Simulation summary

Nb2CuZn3 (space group P63/mmc), neutral Nb vacancy, 36-atom cell, from the pure elements
functional: HSE
remark: doubtful: it includes the strain energy of another functional's geometry
formation energy: 2.22 eV

Au2NiSb6 (space group P-31m), neutral gold vacancy (V_Au), 27-atom cell, μi = μi(pure element)
functional: HSE
remark: doubtful: it includes the strain energy of another functional's geometry
formation energy: 0.83 eV

Ni3PdLa2As4 (space group P-4m2), neutral lanthanum vacancy (V_La), 30-atom cell, μi = μi(pure element)
functional: r²SCAN
formation energy: 4.81 eV

SnAlCu14 (space group Amm2), neutral copper vacancy (V_Cu) (site 7 of 7), 48-atom cell, μi = μi(pure element)
functional: GGA-PBEsol
formation energy: 0.97 eV